Simulation summary

crystal; symmetry; theory; hole effective mass in the ab plane [m0]; hole effective mass along c [m0]
PbInGaF6; P312; r²SCAN; 2.1; 1.9